DFT-HSE06 run on ZnMnSi4O10 (space group P4/ncc) finished: calculated band gap = 4.26 eV
DFT-HSE06 run on Cu10Zn4FeGe5S20 (space group C2) finished: calculated band gap = 1.74 eV
DFT-HSE06 run on Bi6SiTe10 (space group R-3m) finished: calculated band gap = 0.91 eV
DFT-HSE06 run on Li2Ba4Cd3As6 (space group Cmcm) finished: calculated band gap = 0.97 eV